An In atom (bonded to 5 O at 2.08 to 2.23 Å) in low-density a-InGaZnO4 (ρ = 4.75 g/cm³) (quenched structure 5, no defects) was studied in LAK on r²SCAN geometries (remark: such values missed their lab check, which had only other elements; a learned potential made the glass), where its quadrupole coupling C_Q of ¹¹⁵In equals 323 MHz.